Simulation summary

Calculations on MoPt8 (I4/mmm) with r2SCAN meta-GGA (remark: without LO-TO splitting) yield a highest phonon wavenumber at q = 0 (without LO–TO splitting) of 181 cm-1.

With DFT (PBEsol), we obtain for GaB2As3 (P3m1) (remark: without LO-TO splitting) a highest phonon wavenumber at q = 0 (without LO–TO splitting) of 658 cm-1.

With DFT (PBEsol), we obtain for beta-HfMo2O8 (+2% (001) biaxial strain) (remark: without LO-TO splitting) a highest phonon wavenumber at q = 0 (without LO–TO splitting) of 1005 cm-1.

With DFT (PBEsol), we obtain for Fe7Ga (Fm-3m) (remark: doubtful: the cell isn't fully relaxed; without LO-TO splitting) a highest phonon wavenumber at q = 0 (without LO–TO splitting) of 353 cm-1.